the reaction Ir(C2H4)2(acac)* + O* → Ir(CH3C(O)CHC(CH2)O)(C2H4)2* + OH* on Ir(100), acac: acetylacetonate / optB88-vdW//rev-vdW-DF2 (remark: this method puts whole depositions too far uphill; a bond is so stretched that an adsorbate may be little more than its pieces) / ΔE$_{rxn}$ (species adsorbed separately): -0.84 eV